Simulation summary

trigonal Li₂Ni₃Zn₄ (P3̄m1), (0001) surface plane, spin polarization neglected by r2SCAN → surface energy 1.22 J/m2
trigonal Cs₂PtC₂ (P3̄m1), (213̄0) surface plane by r2SCAN → surface energy 0.31 J/m2
trigonal AlGeTe₃ (P3̄1m), (0001) surface plane by r2SCAN+D4 → surface energy 0.11 J/m2
orthorhombic K₂SiAs₂ (Ibam), (010) surface plane by r2SCAN+rVV10 → surface energy 0.28 J/m2
orthorhombic HfVIr (Cmcm), (131) surface plane by r2SCAN → surface energy 2.74 J/m2
orthorhombic ZrVFe (Amm2), (011) surface plane by r2SCAN → surface energy 2.27 J/m2
orthorhombic Nb₃Be₃Ga₂ (Cmcm), (010) surface plane by r2SCAN → surface energy 2.46 J/m2
orthorhombic Cu₂CdGeTe₂S₂ (Pmn2₁), (120) surface plane by r2SCAN → surface energy 0.22 J/m2